## NbOBrI₂ in C2/m
r²SCAN+D3(BJ) results
formation energy: -1.53 eV per atom

## C₆H₆S₆ in P2₁/c
HISS results
mean electron effective mass: 1.45 electron masses

## Mg₂AsN₃ in Cmc2₁
PBEsol results
volume: 12.1 Å³ per atom

## MgHgZn₂Se₂S₂ in Cm
r2SCAN results
shear modulus (Hill average): 22.03 GPa
Young's modulus (Hill average): 58.92 GPa
Poisson's ratio (Hill average): 0.337
longitudinal speed of sound in a polycrystal: 4.190 km/s
transverse speed of sound in a polycrystal: 2.076 km/s